Simulation summary

NaCd2AlO4 (I-42m) was studied in r²SCAN, where its cell volume per atom equals 14.1 Å3/atom. Within r²SCAN, Sr2PdGa10 (#139) is found to have a ρλ along the worst axis of 41.6 ×10⁻¹⁶ Ω m². Within r²SCAN, ZrTi7N8 (Fm-3m) is found to have a perceptual lightness L* of 88, an a* value of -5, a yellowness (b*) of 53 and a C*ab of 53. ordered Cd0.5Zn0.5O (#33) was studied in r²SCAN shifted to the HSE06 gap, where its static refractive index n(0) equals 2.14, its high-frequency dielectric constant ε∞ equals 4.56, its refractive index at 589 nm equals 2.27, its long-wavelength birefringence equals 0.014, its Δn(589 nm) equals 0.090 and its absorption threshold for vertical transitions at α = 1 μm⁻¹ equals 1.61 eV.